First-principles data

r2SCAN+rVV10 run on Ru(0001) with 8.9 F/nm² on the terrace, etch step *RuF3 + *F → RuF4(g) (the Ru is an adatom, and takes F from the terrace), lateral cell area of 1.01 nm² finished: Ru-F separation at the saddle point (bond formed in the reaction) = 2.44 Å, Ru-F separation at the saddle point (bond broken in the reaction) = 2.62 Å, lower bound on the imaginary frequency of the transition state = 96 1/cm